First-principles data

Q: What does LAK + Boltzmann transport with a constant mean free path give for intermetallic MgAl2 [I4_1/amd] (r2SCAN-optimized geometry) (remark: the same calculation in r2SCAN missed its lab check)?
A: The normal Hall coefficient at 295 K (low field along a, negative for n-type conduction) is 0.100 ×10⁻¹⁰ m³/C, the low-field ordinary RH (295 K, H ∥ c) is -0.593 ×10⁻¹⁰ m³/C and the low-field ordinary Hall constant at 295 K, averaged over field directions (positive if hole-like) is -0.131 ×10⁻¹⁰ m³/C.

Q: What does PBEsol + Boltzmann transport with a constant relaxation time give for Zr2InN [P63/mmc] (r2SCAN structure) (remark: the same calculation in r2SCAN missed its lab check on Hall coefficients for a constant mean free path)?
A: The normal Hall coefficient at 295 K (low field along a, negative for n-type conduction) is -8.71 ×10⁻¹⁰ m³/C, the low-field ordinary RH (295 K, H ∥ c) is -6.60 ×10⁻¹⁰ m³/C and the low-field ordinary Hall constant at 295 K, averaged over field directions (positive if hole-like) is -8.01 ×10⁻¹⁰ m³/C.

Task: estimate the PBEsol + Boltzmann transport with a constant mean free path result for intermetallic Pt3Ga [I4/mcm] (r2SCAN-optimized geometry) (remark: the same calculation in r2SCAN missed its lab check; the lattice has imaginary phonons at 295 K in one or more functionals; the mean Hall coefficient's sign depends on the scattering that is assumed).
Answer: normal Hall coefficient at 295 K (low field along a, negative for n-type conduction) -1.09 ×10⁻¹⁰ m³/C, low-field ordinary RH (295 K, H ∥ c) -0.047 ×10⁻¹⁰ m³/C and low-field ordinary Hall constant at 295 K, averaged over field directions (positive if hole-like) -0.741 ×10⁻¹⁰ m³/C

Q: What does r²SCAN + Boltzmann transport with a constant relaxation time give for the zirconium palladium silicide ZrPdSi [Pnma] (r²SCAN meta-GGA geometry, axes labelled c, a, b from longest to shortest) (remark: this method missed its lab check on Hall coefficients for a constant mean free path)?
A: The normal Hall coefficient at 295 K (low field along a, negative for n-type conduction) is -214 ×10⁻¹⁰ m³/C, the 295 K ordinary Hall coeff. (low field, B along b, − for electrons, + for holes) is 64.6 ×10⁻¹⁰ m³/C, the low-field ordinary RH (295 K, H ∥ c) is 22.7 ×10⁻¹⁰ m³/C and the low-field ordinary Hall constant at 295 K, averaged over field directions (positive if hole-like) is -42.3 ×10⁻¹⁰ m³/C.

Q: What does LAK + Boltzmann transport with a constant relaxation time give for intermetallic Hf2Zn [I4/mmm] (r2SCAN-optimized geometry) (remark: the same calculation in r2SCAN missed its lab check on Hall coefficients for a constant mean free path)?
A: The normal Hall coefficient at 295 K (low field along a, negative for n-type conduction) is -3.11 ×10⁻¹⁰ m³/C, the low-field ordinary RH (295 K, H ∥ c) is -1.81 ×10⁻¹⁰ m³/C and the low-field ordinary Hall constant at 295 K, averaged over field directions (positive if hole-like) is -2.68 ×10⁻¹⁰ m³/C.

Task: estimate the r²SCAN + Boltzmann transport with a constant mean free path result for intermetallic KSn2 [P6_3/mmc] (r2SCAN-optimized geometry) (remark: this method missed its lab check; the bands' parts of the mean Hall coefficient nearly cancel, so unequal scattering could change even its sign).
Answer: normal Hall coefficient at 295 K (low field along a, negative for n-type conduction) 0.043 ×10⁻¹⁰ m³/C, low-field ordinary RH (295 K, H ∥ c) -4.33 ×10⁻¹⁰ m³/C and low-field ordinary Hall constant at 295 K, averaged over field directions (positive if hole-like) -1.41 ×10⁻¹⁰ m³/C

Q: What does HSE06 + Boltzmann transport with a constant relaxation time give for the palladium boride Pd2B [Pnnm] (DFT-r2SCAN optimised structure, c0 < a0 < b0) (remark: the same calculation in r2SCAN missed its lab check on Hall coefficients for a constant mean free path; so anisotropic that a polycrystal's value can lie far from the mean)?
A: The normal Hall coefficient at 295 K (low field along a, negative for n-type conduction) is 1.78 ×10⁻¹⁰ m³/C, the 295 K ordinary Hall coeff. (low field, B along b, − for electrons, + for holes) is -0.049 ×10⁻¹⁰ m³/C, the low-field ordinary RH (295 K, H ∥ c) is 1.04 ×10⁻¹⁰ m³/C and the low-field ordinary Hall constant at 295 K, averaged over field directions (positive if hole-like) is 0.924 ×10⁻¹⁰ m³/C.

Q: What does LAK + Boltzmann transport with a constant relaxation time give for the calcium gallium nitride CaGaN [P4/nmm] (r2SCAN-optimized geometry) (remark: the same calculation in r2SCAN missed its lab check on Hall coefficients for a constant mean free path; so anisotropic that a polycrystal's value can lie far from the mean)?
A: The normal Hall coefficient at 295 K (low field along a, negative for n-type conduction) is -10.2 ×10⁻¹⁰ m³/C, the low-field ordinary RH (295 K, H ∥ c) is -0.676 ×10⁻¹⁰ m³/C and the low-field ordinary Hall constant at 295 K, averaged over field directions (positive if hole-like) is -7.03 ×10⁻¹⁰ m³/C.

Task: estimate the r²SCAN + Boltzmann transport with a constant relaxation time result for MgOs3B4 [Cmcm] (r2SCAN structure, axes a < c < b) (remark: this method missed its lab check on Hall coefficients for a constant mean free path; so anisotropic that a polycrystal's value can lie far from the mean).
Answer: normal Hall coefficient at 295 K (low field along a, negative for n-type conduction) -3.23 ×10⁻¹⁰ m³/C, 295 K ordinary Hall coeff. (low field, B along b, − for electrons, + for holes) 1.89 ×10⁻¹⁰ m³/C, low-field ordinary RH (295 K, H ∥ c) -3.22 ×10⁻¹⁰ m³/C and low-field ordinary Hall constant at 295 K, averaged over field directions (positive if hole-like) -1.52 ×10⁻¹⁰ m³/C

Task: estimate the LAK + Boltzmann transport with a constant mean free path result for intermetallic Lu5Tl3 [P6_3/mcm] (r2SCAN-optimized geometry) (remark: the same calculation in r2SCAN missed its lab check; the mean Hall coefficient's sign depends on the scattering that is assumed).
Answer: normal Hall coefficient at 295 K (low field along a, negative for n-type conduction) 3.77 ×10⁻¹⁰ m³/C, low-field ordinary RH (295 K, H ∥ c) -5.58 ×10⁻¹⁰ m³/C and low-field ordinary Hall constant at 295 K, averaged over field directions (positive if hole-like) 0.657 ×10⁻¹⁰ m³/C

Task: estimate the HSE06 + Boltzmann transport with a constant mean free path result for B33 HfPt [Cmcm] (crystal structure from r2SCAN, cell edges a, c, b in order of increasing length) (remark: the same calculation in r2SCAN missed its lab check; the lattice has imaginary phonons at 295 K in one or more functionals).
Answer: normal Hall coefficient at 295 K (low field along a, negative for n-type conduction) -1.92 ×10⁻¹⁰ m³/C, 295 K ordinary Hall coeff. (low field, B along b, − for electrons, + for holes) 0.611 ×10⁻¹⁰ m³/C, low-field ordinary RH (295 K, H ∥ c) -1.07 ×10⁻¹⁰ m³/C and low-field ordinary Hall constant at 295 K, averaged over field directions (positive if hole-like) -0.793 ×10⁻¹⁰ m³/C

Q: What does r²SCAN + Boltzmann transport with a constant relaxation time give for MgNi3B2 [P6422] (r2SCAN structure) (remark: this method missed its lab check on Hall coefficients for a constant mean free path; so anisotropic that a polycrystal's value can lie far from the mean)?
A: The normal Hall coefficient at 295 K (low field along a, negative for n-type conduction) is 25.2 ×10⁻¹⁰ m³/C, the low-field ordinary RH (295 K, H ∥ c) is -9.82 ×10⁻¹⁰ m³/C and the low-field ordinary Hall constant at 295 K, averaged over field directions (positive if hole-like) is 13.5 ×10⁻¹⁰ m³/C.

Q: What does r²SCAN+SOC + Boltzmann transport with a constant relaxation time give for scandium digermanide (ScGe2) [Cmcm] (DFT-r2SCAN optimised structure, c0 < a0 < b0) (remark: the same calculation in r2SCAN missed its lab check on Hall coefficients for a constant mean free path; a component's sign depends on the scattering that is assumed; so anisotropic that a polycrystal's value can lie far from the mean)?
A: The normal Hall coefficient at 295 K (low field along a, negative for n-type conduction) is 0.139 ×10⁻¹⁰ m³/C, the 295 K ordinary Hall coeff. (low field, B along b, − for electrons, + for holes) is -0.368 ×10⁻¹⁰ m³/C, the low-field ordinary RH (295 K, H ∥ c) is 1.36 ×10⁻¹⁰ m³/C and the low-field ordinary Hall constant at 295 K, averaged over field directions (positive if hole-like) is 0.377 ×10⁻¹⁰ m³/C.

Q: What does PBEsol + Boltzmann transport with a constant relaxation time give for TaNiP [Pnma] (r2SCAN structure, axes b < a < c) (remark: the same calculation in r2SCAN missed its lab check on Hall coefficients for a constant mean free path)?
A: The normal Hall coefficient at 295 K (low field along a, negative for n-type conduction) is 7.60 ×10⁻¹⁰ m³/C, the 295 K ordinary Hall coeff. (low field, B along b, − for electrons, + for holes) is 23.4 ×10⁻¹⁰ m³/C, the low-field ordinary RH (295 K, H ∥ c) is -15.9 ×10⁻¹⁰ m³/C and the low-field ordinary Hall constant at 295 K, averaged over field directions (positive if hole-like) is 5.05 ×10⁻¹⁰ m³/C.

Q: What does PBEsol + Boltzmann transport with a constant mean free path give for C49 hafnium disilicide (DFT-r2SCAN optimised structure, c0 < a0 < b0) (remark: the same calculation in r2SCAN missed its lab check; so anisotropic that a polycrystal's value can lie far from the mean)?
A: The normal Hall coefficient at 295 K (low field along a, negative for n-type conduction) is -19.1 ×10⁻¹⁰ m³/C, the 295 K ordinary Hall coeff. (low field, B along b, − for electrons, + for holes) is -6.25 ×10⁻¹⁰ m³/C, the low-field ordinary RH (295 K, H ∥ c) is -20.3 ×10⁻¹⁰ m³/C and the low-field ordinary Hall constant at 295 K, averaged over field directions (positive if hole-like) is -15.2 ×10⁻¹⁰ m³/C.

Q: What does r²SCAN + Boltzmann transport with a constant relaxation time give for Rh3Ga5 [P-1] (r2SCAN structure, axes a < b < c) (remark: this method missed its lab check on Hall coefficients for a constant mean free path; a component's sign depends on the scattering that is assumed)?
A: The low-field ordinary Hall constant at 295 K, averaged over field directions (positive if hole-like) is 24.6 ×10⁻¹⁰ m³/C.

Task: estimate the LAK + Boltzmann transport with a constant relaxation time result for intermetallic Rb2Au3Tl [Pmma] (r2SCAN-optimized geometry with lattice parameters a < b < c) (remark: the same calculation in r2SCAN missed its lab check on Hall coefficients for a constant mean free path; the mean Hall coefficient's sign depends on the scattering that is assumed; so anisotropic that a polycrystal's value can lie far from the mean).
Answer: normal Hall coefficient at 295 K (low field along a, negative for n-type conduction) -156 ×10⁻¹⁰ m³/C, 295 K ordinary Hall coeff. (low field, B along b, − for electrons, + for holes) 109 ×10⁻¹⁰ m³/C, low-field ordinary RH (295 K, H ∥ c) 74.3 ×10⁻¹⁰ m³/C and low-field ordinary Hall constant at 295 K, averaged over field directions (positive if hole-like) 9.22 ×10⁻¹⁰ m³/C

Task: estimate the LAK + Boltzmann transport with a constant relaxation time result for LaNi2AsN [Cmcm] (crystal structure from r2SCAN, cell edges a, c, b in order of increasing length) (remark: the same calculation in r2SCAN missed its lab check on Hall coefficients for a constant mean free path; a component's sign depends on the scattering that is assumed).
Answer: normal Hall coefficient at 295 K (low field along a, negative for n-type conduction) 0.606 ×10⁻¹⁰ m³/C, 295 K ordinary Hall coeff. (low field, B along b, − for electrons, + for holes) 1.02 ×10⁻¹⁰ m³/C, low-field ordinary RH (295 K, H ∥ c) -2.00 ×10⁻¹⁰ m³/C and low-field ordinary Hall constant at 295 K, averaged over field directions (positive if hole-like) -0.122 ×10⁻¹⁰ m³/C

Q: What does LAK + Boltzmann transport with a constant mean free path give for the barium nickel germanide BaNi2Ge2 [I4/mmm] (r2SCAN-optimized geometry) (remark: the same calculation in r2SCAN missed its lab check; so anisotropic that a polycrystal's value can lie far from the mean)?
A: The normal Hall coefficient at 295 K (low field along a, negative for n-type conduction) is 1.98 ×10⁻¹⁰ m³/C, the low-field ordinary RH (295 K, H ∥ c) is 0.017 ×10⁻¹⁰ m³/C and the low-field ordinary Hall constant at 295 K, averaged over field directions (positive if hole-like) is 1.32 ×10⁻¹⁰ m³/C.

Task: estimate the r²SCAN + Boltzmann transport with a constant mean free path result for intermetallic Hf5CuPb3 [P6_3/mcm] (r2SCAN-optimized geometry) (remark: this method missed its lab check; a component's sign depends on the scattering that is assumed; may not be converged; the bands' parts of the mean Hall coefficient nearly cancel, so unequal scattering could change even its sign; so anisotropic that a polycrystal's value can lie far from the mean).
Answer: normal Hall coefficient at 295 K (low field along a, negative for n-type conduction) -1.24 ×10⁻¹⁰ m³/C, low-field ordinary RH (295 K, H ∥ c) 0.969 ×10⁻¹⁰ m³/C and low-field ordinary Hall constant at 295 K, averaged over field directions (positive if hole-like) -0.506 ×10⁻¹⁰ m³/C

Q: What does r²SCAN + Boltzmann transport with a constant relaxation time give for intermetallic Rh4Pb5 [Fmmm] (r2SCAN-optimized geometry with lattice parameters a < b < c) (remark: this method missed its lab check on Hall coefficients for a constant mean free path; a component's sign depends on the scattering that is assumed)?
A: The normal Hall coefficient at 295 K (low field along a, negative for n-type conduction) is -0.099 ×10⁻¹⁰ m³/C, the 295 K ordinary Hall coeff. (low field, B along b, − for electrons, + for holes) is 2.66 ×10⁻¹⁰ m³/C, the low-field ordinary RH (295 K, H ∥ c) is 2.71 ×10⁻¹⁰ m³/C and the low-field ordinary Hall constant at 295 K, averaged over field directions (positive if hole-like) is 1.76 ×10⁻¹⁰ m³/C.

Q: What does HSE06 + Boltzmann transport with a constant mean free path give for the scandium iridium germanide ScIrGe [Pnma] (r²SCAN meta-GGA geometry, axes labelled c, a, b from longest to shortest) (remark: the same calculation in r2SCAN missed its lab check; its Fermi surface is small, so slight doping could change this greatly; the mean Hall coefficient's sign depends on the scattering that is assumed)?
A: The normal Hall coefficient at 295 K (low field along a, negative for n-type conduction) is 50.1 ×10⁻¹⁰ m³/C, the 295 K ordinary Hall coeff. (low field, B along b, − for electrons, + for holes) is 44.3 ×10⁻¹⁰ m³/C, the low-field ordinary RH (295 K, H ∥ c) is -72.4 ×10⁻¹⁰ m³/C and the low-field ordinary Hall constant at 295 K, averaged over field directions (positive if hole-like) is 7.31 ×10⁻¹⁰ m³/C.

Q: What does HSE06 + Boltzmann transport with a constant mean free path give for intermetallic Pt2CuAl [P4/mmm] (r2SCAN-optimized geometry) (remark: the same calculation in r2SCAN missed its lab check)?
A: The normal Hall coefficient at 295 K (low field along a, negative for n-type conduction) is 2.34 ×10⁻¹⁰ m³/C, the low-field ordinary RH (295 K, H ∥ c) is 9.22 ×10⁻¹⁰ m³/C and the low-field ordinary Hall constant at 295 K, averaged over field directions (positive if hole-like) is 4.63 ×10⁻¹⁰ m³/C.

Task: estimate the HSE06 + Boltzmann transport with a constant relaxation time result for the barium zinc germanide BaZnGe [P6_3/mmc] (r2SCAN-optimized geometry) (remark: the same calculation in r2SCAN missed its lab check on Hall coefficients for a constant mean free path; the mean Hall coefficient's sign depends on the scattering that is assumed; so anisotropic that a polycrystal's value can lie far from the mean).
Answer: normal Hall coefficient at 295 K (low field along a, negative for n-type conduction) -4.41 ×10⁻¹⁰ m³/C, low-field ordinary RH (295 K, H ∥ c) 125 ×10⁻¹⁰ m³/C and low-field ordinary Hall constant at 295 K, averaged over field directions (positive if hole-like) 38.7 ×10⁻¹⁰ m³/C